Calculated properties

orthorhombic SnTi3O8 (Immm) / PET-MAD-S 1.6 (machine-learned potential) (remark: doubtful: the cell and its end members may not have kept one structure) / energy of mixing from TiO2 and SnO2 in the P42/mnm structure 25.29 meV/atom